Simulation summary

crystal	system	method	remark	energetically favoured charge state with E_F at the top of the Si0.5Ge0.5 valence band [e]	stable charge state for the Fermi level at the Si0.5Ge0.5 conduction band minimum [e]
N on Si's site near the interface of pseudomorphic Si0.5Ge0.5 on Si(001)	3.1 Å deep in Si, measured from interface 1	HSE06	one site in one model; shallow levels aren't counted	0.00	-1